Relaxed structures from a DFT study of one H2O molecule in amorphous MgAl2O4

They can include metastable forms, forms that only their symmetry keeps from distorting, and reference structures, such as a clean host or a free molecule. Many lattices were held, and may come from another functional. Learned potentials proposed many of the starting structures, and made any amorphous part.

A cell of the film with one added H2O (30 Al, 2 H, 15 Mg and 61 O atoms), relaxed in r2SCAN+rVV10:
108
Lattice="10.4466 0.2226 -0.0944 0.2246 10.2154 -0.1457 -0.094 -0.1439 10.696" pbc="T T T"
O 6.091 5.124 -0.114
O 1.659 8.629 0.109
Mg 2.846 6.948 0.164
O 0.034 0.758 0.298
Al 6.028 3.445 0.431
Mg 2.405 0.151 0.531
O 10.066 6.045 0.499
O 4.846 7.621 0.631
Al 3.29 3.393 0.761
Mg 0.456 4.143 1.016
Al 6.132 6.505 0.995
O 7.591 7.42 0.975
O 5.607 0.993 1.306
Mg 7.04 9.291 1.264
O 3.049 1.715 1.562
Al 9.046 6.815 1.697
Al 9.796 1.441 1.766
O 7.195 3.232 1.849
O 4.77 3.748 1.815
O 9.76 3.198 1.883
O 8.24 0.602 2.073
O 2.633 6.857 2.121
Mg 1.297 8.322 2.082
O 2.055 4.067 2.178
O 3.042 9.545 2.193
Al 6.858 1.621 2.428
O 9.848 8.176 2.352
Al 4.183 0.532 2.473
Mg 4.271 7.946 2.611
O 5.836 6.304 2.773
O 5.624 9.401 2.841
Al 8.472 3.843 2.959
O 8.649 5.614 2.961
Al 2.497 5.455 3.094
Al 5.268 4.65 3.215
O 0.477 1.03 3.31
Mg 2.051 2.455 3.286
Mg 2.291 10.005 3.996
O 3.488 1.226 4.121
O 6.268 1.457 4.064
Al 7.313 6.22 4.106
O 7.806 7.928 4.102
Al 9.519 8.543 4.085
O 0.871 8.766 4.139
O 6.736 4.445 4.154
O 3.844 5.023 4.178
O 1.198 5.891 4.19
Mg 6.933 9.664 4.347
O 8.782 2.764 4.367
Al 9.782 1.345 4.629
O 3.206 8.201 4.616
O 8.98 10.139 4.851
Al 1.545 7.439 5.073
Al 4.878 1.476 5.176
O 1.775 3.304 5.293
Mg 7.222 3.227 5.616
Al 1.115 4.89 5.629
O 10.129 7.714 5.689
O 5.375 9.991 5.746
Al 4.297 8.548 5.911
O 7.597 6.024 5.967
O 0.463 0.91 6.101
O 5.315 2.852 6.133
Mg 4.093 5.356 6.136
O 5.195 7.076 6.113
O 10.027 5.013 6.277
O 2.128 6.292 6.468
Al 1.573 2.167 6.633
Al 9.147 6.577 6.672
Mg 9.987 9.704 6.667
H 5.393 0.274 7.144
Al 6.616 6.947 7.138
O 3.198 8.867 7.241
O 3.091 1.524 7.301
O 8.159 3.065 7.365
O 7.944 8.129 7.421
Al 9.583 4.103 7.822
H 6.685 0.726 7.92
O 5.714 0.821 8.029
Mg 4.617 2.717 7.959
O 0.878 3.116 7.961
O 3.994 4.569 7.967
Al 2.073 7.311 8.051
O 0.716 8.498 8.058
Al 2.854 0.112 8.332
O 8.562 0.393 8.42
O 9.094 5.811 8.36
O 5.96 6.697 8.701
Al 8.166 2.107 8.872
Al 8.08 9.066 8.929
Mg 2.178 4.384 9.034
O 3.512 7.069 9.043
O 1.339 0.475 9.13
O 1.18 6.09 9.118
Al 4.641 5.579 9.34
O 9.493 3.086 9.473
Al 10.006 6.656 9.614
Mg 5.003 8.277 9.558
O 4.099 10.102 9.637
Al 0.552 1.954 9.697
Al 0.435 9.267 9.699
O 9.429 8.369 9.826
O 6.67 9.465 9.916
O 6.867 2.084 10.021
Al 5.424 0.868 10.134
O 4.502 2.532 10.101
O 1.612 3.07 10.476
O 3.361 4.921 10.542

A cell of the film (30 Al, 15 Mg and 60 O atoms), relaxed in r2SCAN+rVV10:
105
Lattice="10.4466 0.2226 -0.0944 0.2246 10.2154 -0.1457 -0.094 -0.1439 10.696" pbc="T T T"
O 3.416 5.054 -0.093
O 6.047 5.235 -0.021
O 1.637 8.646 0.112
O 10.431 0.955 0.177
Mg 2.823 6.974 0.21
Mg 2.361 0.16 0.516
O 10.025 6.023 0.483
Al 5.819 3.664 0.671
O 4.827 7.735 0.683
Al 3.205 3.423 0.815
O 7.589 7.492 1.004
Mg 0.438 4.177 1.062
Al 6.109 6.635 1.057
O 5.639 0.995 1.339
Mg 7.02 9.335 1.311
O 3.06 1.72 1.528
Al 9.742 1.438 1.716
O 7.147 3.195 1.747
Al 9.054 6.859 1.674
O 9.692 3.201 1.779
O 4.646 3.841 1.977
O 8.206 0.593 2.066
Mg 1.315 8.401 2.122
O 2.624 6.876 2.166
O 3.007 9.599 2.246
O 2 4.056 2.25
O 9.883 8.183 2.366
Al 4.167 0.539 2.505
Al 6.86 1.62 2.501
Mg 4.23 8.005 2.718
O 5.839 6.387 2.823
Al 8.443 3.869 2.878
O 8.635 5.638 2.92
O 5.617 9.456 2.889
Mg 2.023 2.327 3.137
Al 2.484 5.468 3.139
O 0.448 1.007 3.193
Al 5.241 4.776 3.302
O 3.498 1.308 4.124
O 6.767 4.434 4.074
Al 7.332 6.257 4.12
O 7.826 7.964 4.107
Al 9.544 8.538 4.096
O 6.295 1.515 4.159
O 8.78 2.702 4.201
O 3.839 5.121 4.226
O 1.216 5.914 4.244
O 0.873 8.784 4.196
Mg 2.264 10.084 4.166
Mg 6.885 9.648 4.449
Al 9.847 1.345 4.599
O 3.224 8.293 4.665
O 9.064 10.149 4.937
Al 1.613 7.481 5.1
Al 4.855 1.442 5.276
Mg 7.198 3.074 5.43
O 2.224 3.636 5.74
O 10.081 7.622 5.675
O 0.828 1.121 5.767
Al 1.197 5.031 5.759
O 5.381 10.025 5.77
O 7.611 5.967 5.949
O 5.314 7.164 6.022
Al 4.355 8.582 5.963
O 5.261 2.925 6.143
Mg 4.03 4.605 6.112
O 10.077 4.899 6.245
O 2.092 6.415 6.527
Al 9.165 6.428 6.646
Al 1.748 2.26 6.708
Mg 9.729 9.338 6.741
O 8.286 2.863 7.043
Al 6.622 6.934 7.106
O 3.243 8.858 7.314
O 3.227 1.563 7.406
O 8.003 8.073 7.429
Al 9.556 3.947 7.752
O 0.838 3.008 8.041
Mg 4.837 2.689 8.111
O 4.025 4.483 8.087
Al 2.102 7.339 8.083
O 0.722 8.478 8.052
Al 2.888 0.126 8.348
O 9.111 5.67 8.332
O 8.774 0.194 8.463
Al 8.078 1.833 8.464
O 5.966 6.701 8.689
O 6.402 1.675 8.9
Al 8.071 8.994 8.965
Mg 2.16 4.355 9.071
O 1.193 6.069 9.122
O 3.518 7.062 9.111
O 1.381 0.474 9.171
O 9.271 2.858 9.32
Al 4.628 5.606 9.353
Al 10.001 6.581 9.577
Mg 5.005 8.295 9.551
O 4.162 10.159 9.625
Al 0.446 1.92 9.678
Al 0.382 9.261 9.664
O 9.423 8.27 9.834
O 6.679 9.475 9.933
Al 5.426 0.871 10.2
O 4.622 2.595 10.307
O 1.515 3.055 10.511

A cell of the film with one added H2O (30 Al, 2 H, 15 Mg and 61 O atoms), relaxed in r2SCAN+rVV10:
108
Lattice="10.2753 0.0118 -0.1929 0.0118 10.4758 -0.1255 -0.1924 -0.1262 10.6715" pbc="T T T"
O 8.005 10.095 -0.263
Mg 6.128 0.301 0.043
O 3.068 1.434 -0.004
O 1.699 3.558 0.181
Mg 9.86 3.882 0.154
O 7.989 4.601 0.154
Al 5.657 7.702 0.15
O 10.041 1.717 0.438
O 7.121 1.984 0.546
O 3.999 7.824 0.606
Al 1.879 5.278 0.686
O 9.632 8.443 0.737
Al 6.639 3.639 0.802
O 1.758 7.071 0.78
Mg 3.321 10.064 0.801
Al 8.131 9.189 1.265
Al 2.359 2.349 1.47
O 6.88 7.862 1.461
O 5.114 10.275 1.463
O 0.285 5.236 1.69
O 1.988 0.52 2.06
O 2.923 5.257 2.142
Al 3.302 7.042 2.066
Mg 0.335 7.261 2.079
O 3.853 2.811 2.238
O 6.363 4.21 2.488
O 7.74 10.336 2.499
Mg 0.004 1.311 2.62
O 1.178 2.865 2.809
Al 4.441 4.403 2.879
O 4.828 6.41 2.888
O 2.296 8.186 3.021
Al 6.001 10.42 2.971
Al 6.242 7.384 3.119
H 8.107 1.208 3.175
Al 0.656 4.471 3.228
Al 1.898 9.898 3.309
O 8.604 2.087 3.386
O 0.235 10.258 3.745
Al 7.564 4.559 3.795
O 10.171 7.337 3.755
O 5.93 8.896 3.912
Mg 3.591 1.874 4.016
O 9.355 4.595 3.95
O 5.586 1.336 4.058
O 7.384 6.392 4.109
H 8.728 2.153 4.352
O 3.035 0.039 4.575
O 4.332 3.745 4.587
O 1.485 5.13 4.709
Mg 1.721 7.245 4.783
Al 8.892 7.052 4.861
Al 10.008 9.588 5.076
Al 5.765 2.54 5.33
O 6.883 3.959 5.299
O 8.519 8.681 5.404
O 3.475 7.752 5.588
Mg 6.546 8.977 5.747
Al 0.067 4.661 5.786
O 1.956 2.432 5.944
Mg 2.962 4.342 5.93
Al 3.224 9.535 5.88
O 1.192 8.817 5.957
O 9.561 3.227 6.199
O 9.763 0.501 6.348
O 9.499 6.124 6.303
O 6.945 1.609 6.483
Mg 6.274 5.376 6.528
O 4.522 1.957 6.572
Al 0.426 1.984 6.73
O 4.878 9.749 6.665
Al 4.223 7.091 6.994
O 6.056 7.362 6.996
O 4.335 5.345 7.056
Al 2.913 1.818 7.313
Mg 7.971 3.069 7.321
O 1.32 4.829 7.287
Al 5.684 0.762 7.362
O 2.598 0.052 7.496
O 7.223 9.769 7.586
Al 8.698 0.224 7.758
Mg 1.302 9.024 7.926
O 7.232 4.687 8.025
Al 0.097 5.897 8.091
O 3.272 7.739 8.312
O 1.044 2.087 8.39
Al 6.744 8.258 8.391
O 3.253 3.137 8.552
O 8.418 1.669 8.715
Mg 3.91 9.618 8.659
O 9.903 9.813 8.676
O 0.557 7.387 8.93
Al 1.534 3.844 8.97
O 5.026 0.94 9.067
Mg 4.347 4.926 9.074
O 8.1 7.297 9.109
O -0.159 4.683 9.327
Al 7.397 5.559 9.496
Al 9.512 8.332 9.638
O 5.573 8.843 9.586
O 2.52 5.469 9.721
O 5.764 6.187 9.817
Mg 1.018 0.722 9.919
Al 4.094 2.265 9.862
Al 2.354 7.405 9.889
O 2.161 9.322 9.862
Al 8.316 1.195 10.402
O 4.996 3.611 10.475

A cell of the film with one added H2O (30 Al, 2 H, 15 Mg and 61 O atoms), relaxed in r2SCAN+rVV10:
108
Lattice="10.2753 0.0118 -0.1929 0.0118 10.4758 -0.1255 -0.1924 -0.1262 10.6715" pbc="T T T"
O 5.107 3.695 -0.068
Mg 6.16 0.293 0.01
O 3.041 1.383 0.012
O 1.726 3.516 0.228
Mg 9.896 3.892 0.162
O 8.006 4.654 0.208
O 10.079 1.664 0.381
Al 5.598 7.723 0.428
O 3.839 8.06 0.398
O 7.155 2.032 0.486
O 9.801 8.554 0.696
Al 6.648 3.671 0.786
Al 2.005 5.203 0.756
O 1.786 6.984 0.808
Mg 3.368 10.051 0.787
Al 8.296 9.313 1.191
O 7.155 8.02 1.412
Al 2.136 2.146 1.507
O 5.236 10.316 1.502
O 0.392 5.17 1.747
Al 3.335 7.15 1.902
O 1.891 0.35 1.983
O 3.236 5.289 2.1
O 5.085 7.019 2.138
Mg 0.325 7.207 2.055
Mg 9.985 1.052 2.381
O 3.58 2.568 2.404
O 8.027 0.127 2.479
O 6.264 4.168 2.502
O 0.866 2.663 2.778
Al 4.381 4.052 2.78
Al 6.444 7.545 3.038
O 2.35 8.127 3.035
Al 6.251 0.104 3.055
Al 0.52 4.292 3.25
Al 1.888 9.833 3.285
Al 7.483 4.645 3.806
O 0.243 10.179 3.78
O 9.245 4.374 3.93
O 7.589 6.446 3.883
O -0.051 7.267 3.937
O 6.231 9.048 3.898
O 5.699 1.451 4.031
Mg 3.591 1.787 4.264
O 3.022 -0.041 4.567
O 4.3 3.803 4.578
O 1.416 5.005 4.668
H 4.834 5.319 4.657
O 5.25 6.234 4.732
Mg 1.721 7.19 4.748
H 4.489 6.899 4.875
Al 8.946 7.075 4.851
Al 10.036 9.593 5.131
O 6.846 4.041 5.328
Al 5.833 2.561 5.377
O 8.572 8.658 5.485
O 3.471 7.693 5.611
Al 0.019 4.616 5.781
Mg 6.56 8.946 5.804
O 1.933 2.405 5.934
Al 3.169 9.505 5.906
Mg 2.901 4.317 6.002
O 1.23 8.787 5.959
O 9.743 0.521 6.33
O 9.537 3.261 6.322
O 9.481 6.091 6.278
O 4.453 1.915 6.471
O 6.899 1.681 6.58
Mg 6.216 5.455 6.569
O 4.843 9.729 6.63
Al 0.391 1.995 6.745
Al 4.199 7.082 7.096
O 6.012 7.402 7.141
O 4.28 5.337 7.162
Al 2.87 1.8 7.341
O 1.327 4.833 7.275
Al 5.631 0.739 7.353
Mg 7.948 3.139 7.411
O 2.585 0.037 7.501
O 7.156 9.813 7.597
Al 8.656 0.24 7.722
Mg 1.292 8.993 7.924
O 7.132 4.734 8.115
Al 0.082 5.855 8.086
O 3.159 7.782 8.283
O 1.091 2.075 8.379
Al 6.716 8.322 8.511
O 3.275 3.122 8.558
O 9.863 9.78 8.565
O 8.47 1.698 8.679
Mg 3.866 9.601 8.721
O 0.532 7.341 8.932
Al 1.555 3.844 8.993
O 4.991 0.947 9.055
Mg 4.371 4.931 9.165
O 8.086 7.324 9.154
O -0.155 4.625 9.31
Al 7.337 5.643 9.576
Al 9.525 8.354 9.601
O 2.518 5.432 9.735
O 5.543 8.855 9.689
O 2.021 9.356 9.819
Mg 1.002 0.653 9.869
Al 4.045 2.238 9.896
Al 2.285 7.432 9.882
O 5.717 6.218 9.997
Al 8.343 1.224 10.344
O 7.857 9.999 10.304
